DFT results

| crystal | symmetry | case | functional | net moment [μB per atom] |
|---|---|---|---|---|
| barium ferroniobate | P4/mmm | started as Cm | GGA-PBEsol | 0.4 |